DFT results

Hf6Nb30C37 [P-31m], no spin; r²SCAN; density ρ 8.55 g/cm³; cohesive energy Ec 7.65 eV per atom; density of states at the Fermi level 0.309 per eV per atom
lead copper titanium oxide (Pb7CuTi8O24) [P4mm]; r²SCAN; density ρ 7.12 g/cm³; signed distance to the hull of all other phases (positive above) 18 meV per atom; cohesive energy Ec 5.73 eV per atom
Cu2ZnSiTeS3 [Cm]; r2SCAN+rVV10; density ρ 4.71 g/cm³; signed distance to the hull of all other phases (positive above) 48 meV per atom; cohesive energy Ec 3.83 eV per atom
barium zinc oxide (Ba3ZnO4) [R-3c]; r²SCAN; density ρ 6.03 g/cm³; signed distance to the hull of all other phases (positive above) 27 meV per atom; cohesive energy Ec 4.87 eV per atom
manganese scandium aluminum fluoride (MnSc8Al7F48) [P-1]; r²SCAN; density ρ 2.97 g/cm³; signed distance to the hull of all other phases (positive above) 6 meV per atom; cohesive energy Ec 5.60 eV per atom
tantalum niobium boride (Ta2Nb3B6) [Cmmm]; r²SCAN; density ρ 9.92 g/cm³; signed distance to the hull of all other phases (positive above) 1 meV per atom; cohesive energy Ec 7.40 eV per atom; density of states at the Fermi level 0.24 per eV per atom
scandium magnesium carbide (Sc8MgC5) [C2/m]; r²SCAN; density ρ 3.13 g/cm³; signed distance to the hull of all other phases (positive above) 26 meV per atom; cohesive energy Ec 5.69 eV per atom; density of states at the Fermi level 0.39 per eV per atom
alpha-manganese(II) molybdate; r²SCAN; density ρ 4.21 g/cm³; signed distance to the hull of all other phases (positive above) 23 meV per atom; cohesive energy Ec 5.51 eV per atom; vs experiment: density 4.05 g/cm³
Ca2RuZn3 [R-3m]; r²SCAN; density ρ 5.62 g/cm³; signed distance to the hull of all other phases (positive above) -8 meV per atom; cohesive energy Ec 2.74 eV per atom; density of states at the Fermi level 0.46 per eV per atom
Sc-Rh-Ga compound Sc2RhGa [Fm-3m]; r2SCAN+rVV10; density ρ 6.23 g/cm³; signed distance to the hull of all other phases (positive above) 61 meV per atom; cohesive energy Ec 5.14 eV per atom; density of states at the Fermi level 0.49 per eV per atom
alpha-WB [I41/amd]; r²SCAN; density ρ 15.63 g/cm³; signed distance to the hull of all other phases (positive above) -62 meV per atom; cohesive energy Ec 7.46 eV per atom; density of states at the Fermi level 0.28 per eV per atom; vs experiment: density 16 g/cm³ (tetragonal, X-ray density), cohesive energy 7.73 eV per atom (tetragonal, atomization energy from thermochemical data at 298 K)
Ti4ON3 [Pm-3m]; r²SCAN; density ρ 5.44 g/cm³; signed distance to the hull of all other phases (positive above) 59 meV per atom; cohesive energy Ec 6.59 eV per atom; density of states at the Fermi level 0.47 per eV per atom
tin selenide (SnSe3) [P21/m]; optB86b-vdW; density ρ 5.36 g/cm³; signed distance to the hull of all other phases (positive above) 85 meV per atom; density of states at the Fermi level 0.09 per eV per atom
Ag2SiP2 [I-42d]; r²SCAN; density ρ 5.53 g/cm³; signed distance to the hull of all other phases (positive above) -15 meV per atom; cohesive energy Ec 3.55 eV per atom
hafnium titanium nitride (HfTiN) [Cmmm]; r²SCAN; density ρ 9.64 g/cm³; signed distance to the hull of all other phases (positive above) 19 meV per atom; cohesive energy Ec 6.67 eV per atom; density of states at the Fermi level 0.42 per eV per atom
Sc-Mg-In compound Sc3MgIn [I4mm]; r2SCAN+rVV10; density ρ 3.96 g/cm³; signed distance to the hull of all other phases (positive above) 56 meV per atom; cohesive energy Ec 3.68 eV per atom; density of states at the Fermi level 0.63 per eV per atom
Mn5V4O12 [C2/c]; r2SCAN+U; density ρ 4.70 g/cm³; signed distance to the hull of all other phases (positive above) 13 meV per atom
Ca2Si5N8 [Cc]; r2SCAN+rVV10; density ρ 3.09 g/cm³; signed distance to the hull of all other phases (positive above) -32 meV per atom; cohesive energy Ec 5.92 eV per atom
hafnium copper germanide (HfCuGe) [I4/mmm]; r²SCAN; density ρ 10.96 g/cm³; signed distance to the hull of all other phases (positive above) -54 meV per atom; cohesive energy Ec 5.26 eV per atom; density of states at the Fermi level 0.24 per eV per atom
Zr2I3Br [Pmn21]; r²SCAN; density ρ 5.46 g/cm³; signed distance to the hull of all other phases (positive above) 9 meV per atom; cohesive energy Ec 3.89 eV per atom
barium hafnium titanium oxide (Ba4HfTi3O12) [R3m], spin-paired calculation; HSE06; density ρ 6.61 g/cm³
TlCe2O2 [I4/mmm]; r2SCAN+rVV10; density ρ 8.00 g/cm³; signed distance to the hull of all other phases (positive above) -23 meV per atom; cohesive energy Ec 5.96 eV per atom; density of states at the Fermi level 0.94 per eV per atom
CuPdAsSe2 [Cmc21]; r2SCAN+rVV10; density ρ 6.91 g/cm³; signed distance to the hull of all other phases (positive above) -1 meV per atom; cohesive energy Ec 3.72 eV per atom; density of states at the Fermi level 0.34 per eV per atom
Ti-Rh-Sn compound TiRh36Sn23 [R3]; r²SCAN; density ρ 10.13 g/cm³; cohesive energy Ec 4.95 eV per atom; density of states at the Fermi level 0.282 per eV per atom